{"formula": "triclinic GaAl5P3As3", "sg": "No. 1", "case": "Sb_{As} center (site 2 of 3), 1/6 substitution", "xc": "rSCAN", "remark": "doubtful: it includes the strain energy of another functional's geometry", "substitution energy [eV]": 0.97}